Simulation summary

[Ba(C2H3O2)(H2O)7]+ in water, distorted dodecahedral, singlet, ligand bound by 1 carboxyl O; ligand, in any protonation state: acetate by B3LYP-D4/C-PCM with no outer waters => bond length from Ba to the ligand's carboxyl O 2.761 Å, shortest bond length from Ba to water 2.796 Å, longest bond length from Ba to water 2.933 Å